Simulation summary

1. elementary step HF* → F* + H* on the (110) surface of IrAl terminated by both Al and Ir, pre-covered with 11.7 F per nm², 1.02 nm² surface supercell: rev-vdW-DF2 (remark: the layer has a lower arrangement that the search missed; the surface itself rearranges; counts from the reactant's rearranged layer; the top may be too high, as its layer is in a higher form than the reactant's; may include a further rebuilding of the surface) F-H distance in the transition state (breaking bond) 1.11 Å, magnitude of the transition state's imaginary frequency (rigid slab) 514 cm-1, net Bader charge on the adsorbate in the transition state -0.28 e, zero-point correction to the forward barrier -0.14 eV
2. HF* dissociation to F* + H* on F-precovered (17.2 nm⁻²) Al-terminated Al₃Ta(110), 1.4 nm² surface supercell: rev-vdW-DF2 (remark: the layer has a lower arrangement that the search missed; the surface itself rearranges; counts from the reactant's rearranged layer; the top may be too high, as its layer is in a higher form than the reactant's; may include a further rebuilding of the surface; the layer is metastable) F-H distance in the transition state (breaking bond) 1.06 Å, magnitude of the transition state's imaginary frequency (rigid slab) 121 cm-1, zero-point correction to the forward barrier -0.10 eV
3. HF(ad) → F(ad) + H(ad) on the Si-terminated C54-phase TiSi₂(111) slab pre-dosed with 15.4 F per nm², 1.36 nm² surface supercell: rev-vdW-DF2 (remark: the layer has a lower arrangement that the search missed; the surface itself rearranges; counts from the reactant's rearranged layer; may include a further rebuilding of the surface) F-H distance in the transition state (breaking bond) 1.24 Å, magnitude of the transition state's imaginary frequency (rigid slab) 963 cm-1, net Bader charge on the adsorbate in the transition state -0.55 e, zero-point correction to the forward barrier -0.17 eV